Q: What does mBJ give for triclinic HgAg2GeTeSSe2 (No. 1)?
A: The electron effective mass is 0.14 m₀.

Task: estimate the r²SCAN result for monoclinic Y4Te3Se3S (No. 5).
Answer: electron effective mass 0.50 m₀